| Formula | System | Method | Remark | Energy relative to the wurtzite phase [meV per formula unit] |
|---|---|---|---|---|
| rock salt Al0.67Sc0.33N with Ca on 4.17% of the cation sites and Ti on 4.17% of the cation sites | stress-free, one quasi-random Al28Sc16Ti2Ca2N48 cell | r2SCAN+rVV10 | this method missed its lab check | 84.9 |